Computed values

compound & symmetry & theory & remark & shear modulus (Hill average) [GPa] & Young's modulus (Hill average) [GPa] & elastic constant C11 [GPa] & elastic constant C12 [GPa] & elastic constant C44 [GPa] & Poisson's ratio (Hill average) \\
\hline
TaRuNi4 & F-43m & DFT (r2SCAN) & doubtful & 129.4 & 331.8 & 418.0 & 171.9 & 133.8 & 0.282 \\